Computed values

Q: What does DD-RSH-CAM, as a correction to r2SCAN+rVV10 give for a (110)-oriented InSb surface?
A: The ionisation energy by DD-RSH-CAM is 4.74 eV and the electron affinity by DD-RSH-CAM is 4.06 eV.
Experiment gives it an ionisation energy of 4.84 eV (single crystal, (110) face, 1x1 surface) and an electron affinity of 4.59 eV (single crystal, (110) face, photoelectric threshold minus gap).

Task: estimate the DD-RSH-CAM, as a correction to r2SCAN+rVV10 result for a (110)-oriented chalcopyrite AgGaTe$_{2}$ surface.
Answer: ionisation energy by DD-RSH-CAM 5.51 eV and electron affinity by DD-RSH-CAM 3.99 eV

Q: What does DD-RSH-CAM, as a correction to r2SCAN give for a (110)-oriented ordered AgAlSe$_{1.5}$S$_{0.5}$ surface (C2) (remark: from the mean of two faces 0.3 eV apart)?
A: The ionisation energy by DD-RSH-CAM is 6.79 eV and the electron affinity by DD-RSH-CAM is 3.67 eV.

Q: What does DD-RSH-CAM, as a correction to r2SCAN+rVV10 give for a (100)-oriented Li$_{2}$TeO$_{4}$ surface (P4$_{1}$22)?
A: The ionisation energy by DD-RSH-CAM is 9.12 eV and the electron affinity by DD-RSH-CAM is 2.45 eV.

Task: estimate the DD-RSH-CAM, as a correction to r2SCAN result for a (10$\bar{1}$)-oriented Mg$_{5}$ZnO$_{6}$ surface (C2/m).
Answer: ionisation energy by DD-RSH-CAM 7.10 eV and electron affinity by DD-RSH-CAM -0.34 eV

Q: What does DD-RSH-CAM, as a correction to r2SCAN+rVV10 give for the (010) surface of orthorhombic MgSiN2 (Pna21) (atoms: as cut)?
A: The ionisation energy by DD-RSH-CAM is 7.01 eV and the electron affinity by DD-RSH-CAM is 0.52 eV.

Task: estimate the DD-RSH-CAM, as a correction to r2SCAN result for a (110) slab of cassiterite (SnO$_{2}$).
Answer: ionisation energy by DD-RSH-CAM 10.24 eV and electron affinity by DD-RSH-CAM 6.10 eV
In experiments on SnO2 (P42/mnm), the ionisation energy is 8.6 eV and the electron affinity is 4.8 eV.

Q: What does DD-RSH-CAM, as a correction to r2SCAN+rVV10 give for the (001) surface of scheelite SrWO4 (I41/a)?
A: The ionisation energy by DD-RSH-CAM is 9.55 eV and the electron affinity by DD-RSH-CAM is 1.67 eV.

Task: estimate the DD-RSH-CAM, as a correction to r2SCAN+rVV10 result for a (001)-oriented CsNaTe surface (P4/nmm).
Answer: ionisation energy by DD-RSH-CAM 3.69 eV and electron affinity by DD-RSH-CAM -0.30 eV

Task: estimate the DD-RSH-CAM, as a correction to r2SCAN+rVV10 result for a (100)-oriented Na$_{2}$ZnBr$_{4}$ surface (Pnma).
Answer: ionisation energy by DD-RSH-CAM 9.38 eV and electron affinity by DD-RSH-CAM 2.23 eV

Q: What does DD-RSH-CAM, as a correction to r2SCAN+rVV10 give for the (100) surface of SrLa2WO7 (P21/c) (remark: about 1.1 eV more on a face of like energy)?
A: The ionisation energy by DD-RSH-CAM is 5.24 eV and the electron affinity by DD-RSH-CAM is -0.32 eV.

Q: What does DD-RSH-CAM, as a correction to r2SCAN give for the (100) surface of rock-salt MgSe (Fm-3m)?
A: The ionisation energy by DD-RSH-CAM is 5.95 eV and the electron affinity by DD-RSH-CAM is 2.85 eV.

Task: estimate the DD-RSH-CAM, as a correction to r2SCAN+rVV10 result for a (111)-oriented double perovskite NaBa$_{2}$ReO$_{6}$ surface (remark: about 1.9 eV more on a face of like energy).
Answer: ionisation energy by DD-RSH-CAM 5.43 eV and electron affinity by DD-RSH-CAM 0.97 eV

Task: estimate the DD-RSH-CAM, as a correction to r2SCAN+rVV10 result for a (010)-oriented orthorhombic ZnSiN$_{2}$ surface (atoms: as cut).
Answer: ionisation energy by DD-RSH-CAM 7.15 eV and electron affinity by DD-RSH-CAM 1.54 eV

Q: What does DD-RSH-CAM, as a correction to r2SCAN+rVV10 give for a (100)-oriented NaPF$_{6}$ surface (Fm$\bar{3}$m)?
A: The ionisation energy by DD-RSH-CAM is 15.39 eV and the electron affinity by DD-RSH-CAM is -0.55 eV.

Q: What does DD-RSH-CAM, as a correction to r2SCAN give for a (010)-oriented orthorhombic BiTaO$_{4}$ surface?
A: The ionisation energy by DD-RSH-CAM is 6.39 eV and the electron affinity by DD-RSH-CAM is 1.17 eV.